compound & case & method & remark & result \\
\hline
amorphous InGaZnO4 & O atom (bonded to 2 In and 1 Ga; 2.55 Å from the defect) at interstitial H (charge -1; as H on metal; nearest metals Zn at 1.7 Å, In at 1.8 Å, Ga at 2.9 Å, Zn at 3.0 Å and In at 3.2 Å) & r²SCAN & such values missed their lab check; a learned potential made the glass; usually not the lowest form at this charge; includes a lasting rearrangement of the glass & electric quadrupole coupling constant C_Q of the O-17 nucleus 4.89 MHz; EFG tensor asymmetry 0.39 \\
α-cristobalite SiO2(101) with 4.9 single silanols per nm² & C atom (in a molecule with no bond to the surface; bonded to 3 H and N; one of 6 alike) of intact adsorbed HfCp(NMe2)3, coverage 0.61 per nm² & r2SCAN ΔSCF on r2SCAN+rVV10 geometries & its lab check passed, but had no case like this & C 1s binding energy (referenced to the vacuum level of the adsorbate-free surface, calibrated to one measured line) 291.36 eV \\